Computed values

aqueous cleavage of the Si-O bond of Si(OH)2-O in the ring Si(OH)2O(Si(OH)2O)2 (a cluster model of strained SiO2) by acid hydrolysis with H3O⁺, 3 additional explicit H₂O, etchant at 1 mol L⁻¹, associative reaction path by B3LYP-D4/C-PCM (remark: this method missed its lab check; probably too high, as the hydronium must stay beside the bond) → Gibbs free energy rise ΔG (25 °C, between the two barrier-defining points of ωB97M-V) 84.3 kJ mol⁻¹
amorphous InGaZnO4 of low density (5.53 g/cm³), Zn atom (bonded to 4 O; 2.78 Å from the defect) at an O vacancy (charge +2; the missing O was bonded to 1 In, 1 Ga and 1 Zn; nearest metals Ga at 1.8 Å, Zn at 1.8 Å, In at 2.2 Å, Zn at 2.8 Å and Zn at 3.3 Å) by LAK on r2SCAN geometries (remark: such values missed their lab check; a learned potential made the glass) → C_Q (e²qQ/h) of ⁶⁷Zn -26.5 MHz
a-In-Zn-O (cation ratio In:Zn = 1:2), O atom (neighbours Zn at 1.99 Å (which has 4 O), Zn at 2.01 Å (4 O), Zn at 2.02 Å (4 O), In at 2.05 Å (5 O); 2.55 Å from the defect) at an O vacancy (charge +1; the missing O was bonded to 2 In and 1 Zn; nearest metals Zn at 1.7 Å, In at 2.1 Å, In at 2.1 Å, Zn at 2.9 Å and Zn at 3.2 Å) by r2SCAN meta-GGA (remark: not checked against measurements; a learned potential made the glass; this form is never the stable one in HSE06) → one-third of the trace of the ¹⁷O hyperfine tensor -25.3 MHz, principal ¹⁷O hyperfine coupling constant of smallest magnitude -16.1 MHz, ¹⁷O hyperfine principal value (intermediate in magnitude) -16.4 MHz, principal ¹⁷O hyperfine coupling constant of largest magnitude -43.5 MHz
adsorbed GaCl3 on alpha-cristobalite SiO2(101), 4.9 single SiOH/nm², coverage 0.61 × 10¹⁴ cm⁻², molecular state by RPBE-D3//r2SCAN+rVV10 (remark: the same calculation in r2SCAN+rVV10 missed its lab check; counts from the monomer, though the vapour can be largely dimers) → adsorption energy, defined as E(adsorbate/surface) − E(surface) − E(free adsorbate) -0.97 eV
Pca21-phase ZrO2 with Ta on 12.5% and vacancies on 3.12% of the cation sites, the vacancies compensating the dopant charge, at zero stress, single quasirandom Zr27Ta4O64 supercell without domain walls, tensor axes: 1 long axis, 3 along P (P = 0 in fluorite) by HSE06 hybrid DFT (remark: not checked against measurements) → d33 -3.2 pm/V, d31 -6.3 pm/V, d32 -2.1 pm/V, d15 -4.1 pm/V, d24 10.9 pm/V, film piezoelectric modulus d33,f under substrate clamping, along c -5.38 pm/V
adsorbed HCl + adsorbed O → adsorbed OH + adsorbed Cl over Ir(111) by RPBE//rev-vdW-DF2 (remark: not checked against measurements) → energy of reaction with all species adsorbed separately -0.76 eV
gaseous BMe(NMe2), name: (dimethylamido)(methyl)boron by r2SCAN-D4//ωB97X-D3(BJ) (remark: not checked against measurements) → VIE 7.11 eV, adiabatic IP 5.80 eV
ZB AsIn, Zn_In, charge state -1, free-carrier scattering neglected, defect concentration 1 × 10²⁰ cm⁻³ by HSE06 (partly with r2SCAN force constants) + T-matrix and Boltzmann transport (remark: the same calculation in r2SCAN missed its lab check on dopants that give free carriers; the change in the bonds probably reaches beyond the atoms calculated) → average phonon-defect scattering rate at 0.5 THz due to the mass difference only 0.010 ns⁻¹, average phonon-defect scattering rate at 1 THz due to the mass difference only 0.23 ns⁻¹, average phonon-defect scattering rate at 1.5 THz due to the mass difference only 2.9 ns⁻¹, average phonon-defect scattering rate at 2 THz due to the mass difference only 16 ns⁻¹
polar orthorhombic (Pca21) Hf0.5Zr0.5O2 with Y on 6.25% of the cation sites, compensating vacancies on 1.56% of the O sites and uncompensated vacancies on 1.56% of the O sites, stress-free, one quasi-random Hf15Zr15Y2O62 cell, single domain, axis 1 the long one and 3 along the polarization as counted from fluorite by DFT (PBEsol) (remark: not checked against measurements) → stiffness matrix element C44 79 GPa, stiffness matrix element C55 76 GPa, stiffness matrix element C66 112 GPa
neutral He atom interacting with a neutral Cl atom in vacuum, lowest state found, impact parameter b = 0, vs. E_cm by scalar-relativistic r2SCAN (remark: not checked against measurements) → internuclear separation at closest approach for E = 1 eV 1.711 Å, internuclear separation at closest approach for E = 3 eV 1.402 Å, internuclear separation at closest approach for E = 10 eV 1.051 Å, internuclear separation at closest approach for E = 30 eV 0.761 Å, internuclear separation at closest approach for E = 100 eV 0.531 Å, internuclear separation at closest approach for E = 300 eV 0.3493 Å
OH adsorbed on AlN(0001), with NH2 on three in four of the top Al atoms and NH3 on the rest, coverage 1.00 per nm², intact by r2SCAN+rVV10 (remark: the slab has an unscreened polarization field) → closest bonding distance of adsorbate O to surface N 2.25 Å, shortest hydrogen bond donated by surface N-H groups, H···O distance 1.71 Å, largest Δr(O–H) upon adsorption -0.009 Å
aqueous half-reaction [Sn(H2O)6]⁴⁺ + 2 e⁻ ⇌ [Sn(H2O)5]²⁺ + H2O by DLPNO-CCSD(T)/CBS//B3LYP-D4 plus ωB97M-V/SMD solvation with no outer waters and a literature proton hydration energy (remark: the same calculation in ωB97M-V/SMD missed its lab check; the method's mean absolute error on like measurements is 0.29 V) → E° vs SHE 1.35 V